With r2SCAN meta-GGA, we obtain for Sc on the Si site (Sc_Si) in WSi2 (I4/mmm, No. 139) (rich limits from the elemental reference phases or the onset of spontaneous vacancy formation, neglecting secondary compound phases) (remark: not checked against measurements; may not be converged with the cell's size) a solution energy (W-rich, Sc from bulk Sc) of 0.76 eV and a solution energy (Si-rich, Sc from bulk Sc) of 1.23 eV.

Calculations on Ir in an interstitial position (Ir_i) in HfB2 (P6/mmm, No. 191) with optB86b-vdW on r2SCAN geometries (remark: not checked against measurements; may not be converged with the cell's size; it pushes an atom of B off its site) yield a solution energy (against bulk Ir) of 8.47 eV.

With rev-vdW-DF2 on r2SCAN+rVV10 geometries, we obtain for one N2 molecule in a-WO3 (site of lowest insertion energy in one supercell, nearest atom of the unperturbed glass 2.48 Å from its center, tightest contact N–W 2.66 Å) (remark: not checked against measurements; a learned potential made the glass; bonds of the glass change; its cells are open ones, with large voids; counted from a lower form of the glass) a solution energy (from the free gas, negative if bound) of -0.22 eV.

With RPBE on r2SCAN geometries, we obtain for interstitial Cr in MoC (P-6m2) (remark: not checked against measurements) a solution energy (against bulk Cr) of 6.32 eV.

With r2SCAN+rVV10 on r2SCAN geometries, we obtain for interstitial Ga in amorphous Zn2SiO4 (+1 charge state, Fermi level at the middle of the gap, averaged over supercells using the most stable site in each) (remark: not checked against measurements; a learned potential made the glass) a solution energy (against bulk Ga) of -0.98 eV and a solution energy (against a free Ga atom) of -4.01 eV.

With r2SCAN+rVV10 on rescaled r2SCAN geometries, we obtain for interstitial S in Ru (P63/mmc) (most stable site, S next to 6 Ru, S taken from S2 gas) (remark: not checked against measurements; the small cell strains the interstitial, raising its energy) a solution energy (without zero-point energy) of 3.30 eV and a solution energy (with zero-point energy from r2SCAN) of 3.36 eV.

Calculations on Cr on Si's site in TiSi2 (Fddd) (rich limits set by the pure elements or spontaneous vacancies, ignoring other compounds) with RPBE on r2SCAN geometries (remark: not checked against measurements) yield a solution energy (Ti-rich, Cr from bulk Cr) of 0.96 eV and a solution energy (Si-rich, Cr from bulk Cr) of 1.73 eV.

Calculations on one N2 molecule in a-Al3O3N (site of lowest insertion energy in one supercell, nearest atom of the unperturbed glass 2.15 Å from its center, tightest contact N–Al 2.36 Å) with rev-vdW-DF2 on r2SCAN+rVV10 geometries (remark: not checked against measurements; a learned potential made the glass; for the intact gas, which may also react with the glass) yield a solution energy (from the free gas, negative if bound) of 2.08 eV.

With r2SCAN meta-GGA, we obtain for He in an interstitial position (He_i) in Pd2Si (P-62m, No. 189) (lowest-energy site, He coordinated by 9 Pd and 2 Si, host Si atoms pushed off their lattice sites, referenced to He gas) (remark: not checked against measurements) a solution energy (without zero-point energy) of 2.26 eV and a solution energy (with zero-point energy) of 2.34 eV.

Calculations on an extra Rh atom in organosilicate glass (SiCOH), CH2 bridge fraction 25% (-1 charge state, Fermi level at the middle of the gap, averaged over supercells using the most stable site in each) with HSE06 on r2SCAN geometries (remark: not checked against measurements; the glass is a bond-switching model) yield a solution energy (against a free Rh atom) of -0.51 eV.

Calculations on Ni on the Ta site (Ni_Ta) in Ta4N5 (I4/m, No. 87) with optB86b-vdW on r2SCAN geometries (remark: not checked against measurements) yield a solution energy (against bulk Ni and bulk Ta) of 3.43 eV.

With HSE06 on r2SCAN geometries, we obtain for an extra Rh atom in borosilicate glass with four B to 15 Si (charge +1, Fermi level at mid-gap, mean over cells' lowest sites) (remark: not checked against measurements; the glass is a bond-switching model) a solution energy (against a free Rh atom) of -1.41 eV.